ωB97M-V/SMD//B3LYP-D4 with 12 explicit outer waters run on the aqueous equilibrium [Ge(H3SiO4)2(OH)2] + 2 H2O ⇌ [Ge(H3SiO4)2(OH)3(H2O)]⁻ + H⁺, ligand, in any protonation state: silicate (remark: this method missed its lab check; the method's mean absolute error on like measurements is 1.6 log units) finished: pKa at 25 °C = 6.1, standard Gibbs energy of reaction at 25 °C = 34.7 kJ/mol
HSE run on an O vacancy with 2 N in place of 2 O beside it near the interface of monoclinic HfO2(001) on amorphous SiO2, 0.2 Å into the monoclinic HfO2 from interface 1 (remark: one site in one model; the defect moves or rebonds away from this site) finished: net spin moment (charge state +1) = 1 μB, largest Hirshfeld spin of one atom, on N (charge state +1) = 0.72 μB
harmonic transition-state theory on RPBE//rev-vdW-DF2 run on reaction Mo(CH3C(CH2)(CH3)N)((CH3)3CN)(N(CH3)2)2* → Mo((CH3)3CN)(N(CH3)2)2* + CH3C(CH2)(CH3)N* on Si-terminated Mo5Si3(110) finished: log10 of the forward rate constant in s⁻¹ (200 °C) = 13.0, log10 of the forward rate constant in s⁻¹ (300 °C) = 13.1, log10 of the forward rate constant in s⁻¹ (400 °C) = 13.1, log10 of the backward rate constant in s⁻¹ (300 °C, per site at unit coverages) = -0.9
r²SCAN+rVV10 run on (Zr, Li)-codoped rock-salt MgO (1 Zr and 2 Li replacing Mg, 16 formula units), stress-free Cm structure, most stable atomic arrangement found (remark: not checked against measurements) finished: largest displacement of O from its ideal site = 0.07 Å
r²SCAN ΔSCF on r²SCAN+rVV10 geometries run on bare monoclinic HfO2(001), surface Hf atom (bonded to 4 O, and to 2 O of the adsorbate; 0.7 Å below the adsorbate-free surface's top heavy atom) beside reacted hexafluoroacetylacetone (enol) (split into C5HF6O2 (on Hf and O) and H (on O)), coverage 0.95 per nm² (remark: its lab check passed, but had no case like this; the surface is metastable, as it has a lower form; other products may be lower; less sure for a transition metal in a compound) finished: core-level Hf 4f7/2 binding-energy shift (relative to the substrate's own line) = -0.27 eV, initial-state part of the Hf 4f7/2 shift (relative to the substrate's own line) = -0.43 eV, final-state (screening) part of the Hf 4f7/2 shift (relative to the substrate's own line) = 0.16 eV
LAK on r²SCAN geometries run on amorphous In-Ga-O with In:Ga = 3:1, Ga atom (bonded to 5 O at 1.86 to 2.17 Å), pristine, quenched model 8 (remark: such values missed their lab check; a learned potential made the glass) finished: quadrupole coupling C_Q of ⁷¹Ga = 18.2 MHz
r²SCAN run on V2N (P-31m), interstitial Pd finished: Bader charge of Pd = -1.38 e, magnetic moment of Pd = 0 μB, relaxation volume = 19.7 Å³, shortest Pd-V distance = 2.24 Å
HISS run on gallium nitride, H-S pair (Hᵢ–S_N), N↑ − N↓ equivalent to 1 μB at q = +1 and 0 μB at q = 0, higher-lying local minimum at q = +1 (remark: one charge is never the lowest (negative U); the pair isn't bound at some charges; such values missed their lab check) finished: relaxation energy (charge +1, from the geometry of charge 0) = 0.93 eV, Huang Rhys factor (charge +1, from the geometry of charge 0) = 21, effective phonon energy (charge +1, along the +1/0 configuration coordinate) = 41 meV, relaxation energy (charge 0, from the geometry of charge +1) = 1.26 eV, Huang Rhys factor (charge 0, from the geometry of charge +1) = 23, effective phonon energy (charge 0, along the +1/0 configuration coordinate) = 53 meV
HSE06 on r²SCAN+rVV10 geometries run on In-doped polar orthorhombic ZrO₂ (Pca2₁) with In on 6.25% of cation sites and charge-compensating vacancies on 1.56% of O sites, (111) thin film, in-plane biaxial strain -2%, one Zr₃₀In₂O₆₃ quasirandom supercell, homogeneous ferroelectric switching with the path passing through the tetragonal polymorph finished: calculated band gap (at the transition state) = 4.81 eV
HSE06 on r²SCAN geometries run on amorphous InGaZnO_x (In/Ga/Zn molar ratio 1/2/1), Ga atom (bonded to 4 O; 3.23 Å from the defect) at an O vacancy holding one H (charge +1; as H on metal; the missing O was bonded to 1 In, 1 Ga and 1 Zn; nearest metals Zn at 2.0 Å, Ga at 2.0 Å, In at 2.9 Å, Ga at 3.1 Å and Ga at 3.2 Å) (remark: such values missed their lab check; a learned potential made the glass) finished: quadrupole coupling C_Q of ⁷¹Ga = 14.5 MHz
ωB97M-V/C-PCM//B3LYP-D4 run on breaking of the Ge-O bond in a cluster model of SiGe, GeH(SiH₃)₂-OH, on reaction with F⁻ in the aqueous phase, 3 extra explicit H2O, [etchant] = 1 M, associative pathway (remark: this method missed its lab check; rough, as its top isn't a saddle) finished: Gibbs energy barrier at 25 °C (largest rise from the reactants or any minimum reached first) = 84.3 kJ/mol, log10 of the Eyring rate per bond in s⁻¹ (25 °C, 1 mol/L of etchant) = -2.0
GGA-PBEsol run on hydrogen-terminated diamond (111) surface with one H on each surface C, band of the C-H stretch of CH bonded to three C (5 modes per cell) at the reacting site before the step C-H* + Hf(NMe2)4 → C-Hf(NMe2)3* + HNMe2, cell area 0.9 nm² (remark: not checked against measurements; rough, from few k-points) finished: infrared intensity (per cell, summed over both in-plane directions) = 0.0 km/mol
r²SCAN run on beta-silicon nitride (P6₃/m), Hf-Ge pair (Hf_Si–Ge_Si), total magnetic moment 0 μB for q = 0 and 1 μB for q = -1 (remark: one charge is never the lowest (negative U); the pair isn't bound at some charges; such values missed their lab check) finished: emission width at 0 K (hole capture at charge -1) = 0.59 eV
transition-state theory on RPBE with r²SCAN+rVV10's prefactor run on single W adatom on Al(111) with 0.25 ML Ru substituted into the top layer (remark: not checked against measurements; the search for paths was incomplete; a lower route may have been missed; a lower site may have been missed; the adatom is metastable, as it's lower once it enters or rearranges the surface; a saddle lies slightly off the traced path; the adatom is partly embedded, or the surface buckles under it; probably depends on the cell's size; functionals disagree on its spin; the added element's arrangement is assumed; the prefactor is assumed, and may be tenfold off; only a scale, as the barrier is under 3 kT) finished: rate per path of exchange with a surface atom (250 °C) = 6.8e+11 s⁻¹, rate per path of exchange with a surface atom (400 °C) = 1.1e+12 s⁻¹
PBE0-D3(BJ)/SMD//B3LYP-D4 run on reaction SiF₃-OTi(OH)₃ + H₃PO₄ (aqueous Si–O cleavage, Ti silicate cluster model), 3 extra explicit H2O, [etchant] = 1 M, associative pathway (remark: this method missed its lab check; includes the metal's uptake of water; the metal may hold too few waters; forms with a further bridge, which can be much lower, were left out) finished: Gibbs energy of the reactant complex relative to the separated reactants (25 °C) = 4.8 kJ/mol, Gibbs energy of the first transition state relative to the separated reactants (Si-O forms, 25 °C) = 24.4 kJ/mol, Gibbs energy of the first intermediate relative to the separated reactants (adduct, 25 °C) = -2.7 kJ/mol, Gibbs energy of the second transition state relative to the separated reactants (2 H transfers, 25 °C) = 36.6 kJ/mol, Gibbs energy of the second intermediate relative to the separated reactants (adduct, 25 °C) = 23.2 kJ/mol, Gibbs energy of the product complex relative to the separated reactants (25 °C) = 25.4 kJ/mol
LAK on r²SCAN geometries run on amorphous In-Ga oxide (In:Ga = 1:5), Ga atom (neighbours O at 1.83, 1.86 and 1.87 Å; H at 1.58 Å; nearest metal Ga at 2.93 Å; 1.58 Å from the defect) at an O vacancy holding two H (charge 0; as two H on metals; the missing O was bonded to 3 Ga; nearest metals Ga at 1.9 Å, Ga at 2.0 Å, Ga at 2.1 Å, Ga at 3.7 Å and Ga at 3.9 Å) (remark: such values missed their lab check; a learned potential made the glass) finished: quadrupole coupling C_Q of ⁷¹Ga = -19.3 MHz, field-gradient asymmetry η = 0.17
r²SCAN run on Ga₂O₃ in the amorphous phase, Ga atom (neighbours O at 1.90, 1.90, 1.95, 1.95 and 1.96 Å; nearest metal Ga at 2.97 Å; 3.22 Å from the defect) at interstitial H (charge +1; as a hydroxyl; nearest metals Ga at 2.5 Å, Ga at 2.5 Å, Ga at 2.7 Å, Ga at 2.9 Å and Ga at 3.1 Å) (remark: not checked against measurements; a learned potential made the glass; without the cell's charged background, about 0.2 eV higher per unit of positive charge; with the core hole its sign may differ) finished: initial-state Ga 1s binding-energy shift (relative to its element's mean in the defect-free film) = 0.25 eV, initial-state Ga 1s binding-energy shift (relative to the same atom without the defect) = 0.44 eV
r²SCAN+rVV10 run on polar Pca2₁ phase of ZrO₂ with 6.25 cat.% Al and 3.12 cat.% W, 0 GPa, one Zr₂₉Al₂WO₆₄ quasirandom supercell, spatially uniform +P to −P switching, tetragonal pathway (remark: the tetragonal structure is distorted) finished: mean travel of the anions relative to the cations = 0.475 Å, effective charge of an anion over its travel = -1.95 e
LAK on r²SCAN geometries run on β-Ga2O3 (C2/m) with V on 4.17% of the Ga sites (1.6×10²¹ cm⁻³), periodic array of neutral dopants, site beside 6 O, at the undoped r2SCAN lattice, site symmetry m, no spin-orbit coupling (remark: not checked against measurements) finished: calculated mean energy of the majority-spin V d level in the gap (above the valence band edge) = 2.11 eV, calculated bottom of the majority-spin V d level in the gap (above the valence band edge) = 1.95 eV, calculated top of the majority-spin V d level in the gap (above the valence band edge) = 2.28 eV, filling of the majority-spin V d level in the gap = 100 %, share on V of the majority-spin V d level in the gap = 86 %
ωB97X-D3(BJ) run on gas-phase oxidative addition of CH₃OH to IrCl(CO)₃ to form IrH(CH₃O)Cl(CO)₃ finished: Hirshfeld charge on the Ir in the first reactant = 0.00 e, O-H distance (reacting bond in the second reactant) = 0.96 Å, O-H Mayer bond order (reacting bond in the second reactant) = 0.98, Hirshfeld charge on the O in the second reactant = -0.26 e
harmonic transition-state theory on optB88-vdW//rev-vdW-DF2 run on reaction Ni(tmeda)Cl* + Al(CH3)2Cl2* → Ni(tmeda)(CH3)Cl* + Al(CH3)Cl2* on Al-terminated NiAl(100), tmeda: tetramethylethylenediamine (remark: the same calculation in rev-vdW-DF2 missed its lab check on barriers; a bond is so stretched that an adsorbate may be little more than its pieces) finished: log10 of the backward rate constant in s⁻¹ (300 °C, per site at unit coverages) = -1.1
r²SCAN+rVV10 run on one Pb atom on free-standing monolayer 1H-WSe2 with a vacancy of one W and all its six Se neighbours (remark: this method missed its lab check; the empty opening is metastable) finished: binding energy (at its deepest site, against the free atom, positive if bound) = 6.35 eV, energy relative to bulk Pb (at its deepest site) = -3.25 eV, energy relative to an adatom on the pristine sheet (at its deepest site) = -5.43 eV
r²SCAN+rVV10 run on OH-terminated α-cristobalite SiO₂(101), 4.9 single SiOH/nm², reaction O-GaEt2* + OH → O-GaEt(OH)* + Et (ligand's substitution by a radical; following O-H* + GaEt3 → O-GaEt2* + C2H6; the grafted Ga is bonded to one O and one OH of the surface), 1.63 nm² surface cell (remark: not checked against measurements) finished: reaction energy (from the separated reactants to the separated products) = -1.78 eV, reaction energy (from the separated reactants to the separated products, at the best site found) = -1.98 eV, reaction energy (from the separated reactants to the adsorbed products, before desorption) = -2.09 eV, desorption energy of the gaseous product = 0.31 eV
r²SCAN+rVV10//rev-vdW-DF2 run on NH₂ adsorbed on NH-precovered Rh(211) with 9.4 NH per nm², surface cell area 1.07 nm² (remark: the same calculation in rev-vdW-DF2 missed its lab check on clean surfaces; the slab's lower magnetic state isn't used) finished: formation energy (against NH3(g) and H2(g)) = -0.26 eV, change in adsorption energy from the clean surface (positive if weaker) = 0.82 eV